First-principles data

half-Heusler TmPtSb, self-trapped hole (STH) / DFT-r2SCAN (remark: no self-trapped carrier was found) / self-trapping energy EST 0.00 eV
ilmenite-type MgGeO3, small electron polaron / DFT-r2SCAN (remark: no self-trapped carrier was found) / self-trapping energy EST 0.00 eV
argutite (GeO2), small electron polaron / DFT-r2SCAN (remark: no self-trapped carrier was found) / self-trapping energy EST 0.00 eV
Ga27As26N in P1, self-trapped electron / DFT-r2SCAN (remark: no self-trapped carrier was found) / self-trapping energy EST 0.00 eV
LiPrO2 in P2_1/c, monoclinic, small electron polaron / DFT-r2SCAN / self-trapping energy EST 0.24 eV / level position below the CBM 1.15 eV / lattice deformation energy 0.91 eV
Zn5Se4S in R3m, self-trapped electron / DFT-r2SCAN (remark: no self-trapped carrier was found) / self-trapping energy EST 0.00 eV
ZnInGaO4 in R3m, rhombohedral, small electron polaron / DFT-r2SCAN (remark: no self-trapped carrier was found) / self-trapping energy EST 0.00 eV
ZnAs2 in P2_1/c, monoclinic, self-trapped hole (STH) / DFT-r2SCAN (remark: no self-trapped carrier was found) / self-trapping energy EST 0.00 eV